rVV10 gives SnGeBi2Te5 (R3m) (remark: doubtful: the gap is so narrow that the bands may be inverted) a hole effective mass (harmonic mean over directions) of 0.390 mₑ.

mBEEF predicts that CaTaNO₂ (I4/mcm, #140) has a hole effective mass (harmonic mean over directions) of 0.373 mₑ.

GGA-PBEsol gives the rubidium sodium zinc oxide RbNaZnO₂ (C2/m, #12) (remark: doubtful) a hole effective mass (harmonic mean over directions) of 1.073 mₑ.

r²SCAN gives CdHgZn₂Te₃Se (Cm, #8) a hole effective mass (harmonic mean over directions) of 0.176 mₑ, a highest Γ-point phonon frequency of the simulation cell of 192.5 cm^-1 and a CdHgZn₂Te₄–CdHgZn₂Se₄ mixing energy (Cm endmembers as reference) of 9.129 meV per atom.